formula, space group, system, functional, remark, result
hexagonal Hf3Ti3Ge2Si (10-10) surface, "P-62m, no. 189", 18.1 Å thick, PBEsol, -, density of states within about 0.2 eV of the Fermi energy 0.750 states/eV per atom
orthorhombic Fe5NiAl6 (010) surface, "Cmmm, no. 65", 12.1 Å thick, MS-PBEl, -, density of states within about 0.2 eV of the Fermi energy 0.570 states/eV per atom; degree of spin polarisation around E_F -6.23 %; maximum local spin moment 2.304 μ_B
monoclinic Sr3Mg2Al4 (110) surface, "C2/m, no. 12", 8.8 Å thick, PBEsol, -, density of states within about 0.2 eV of the Fermi energy 0.592 states/eV per atom
tetragonal Co2PtNi (100) surface, "I4/mmm, no. 139", 3.6 Å thick, HSE12s, "doubtful: the cells may be in different spin or electronic states, so their differences needn't come from the stated change", density of states within about 0.2 eV of the Fermi energy 0.255 states/eV per atom; degree of spin polarisation around E_F -11.24 %; maximum local spin moment 2.572 μ_B